## InAl4AsSb4 in R3m
GGA-PBEsol results
electron effective mass: 0.06 electron masses

## ordered Hg0.5Cd0.5Se0.25Te0.75 in Fmm2
mBJ results
electron effective mass: 0.08 electron masses

## Be2F3I in Cm
r2SCAN+D3(BJ) results
electron effective mass: 0.48 electron masses

## RbClF in I4/mmm
TASK results
electron effective mass: 3.84 electron masses